Computed values

1. Ba2HfN4Zr (space group I-4): WC (remark: doubtful: it includes the strain energy of another functional's geometry) energy of mixing from BaZrN2 and BaHfN2 in the I-42d structure 0.836 meV/atom